{"formula": "gas-phase ligand exchange Ni(acac)2 + Al(CH3)2Cl → Ni(acac)Cl + Al(acac)(CH3)2", "case": "acac: acetylacetonate", "xc": "transition-state theory with Eckart tunneling on PBE0-D3(BJ)//ωB97X-D3(BJ)", "remark": "not checked against measurements; in ωB97M-V at 300 °C it's limited by collisions, so only an upper bound; a ground state's spin is unsure; overstated, as the saddle lies below the reactants", "log10 k_HPL at 100 °C (k in cm³/molecule/s)": -9.6, "log10 k_HPL at 200 °C (k in cm³/molecule/s)": -9.7, "log10 k_HPL at 300 °C (k in cm³/molecule/s)": -10.6, "log10 k_HPL at 400 °C (k in cm³/molecule/s)": -11.5}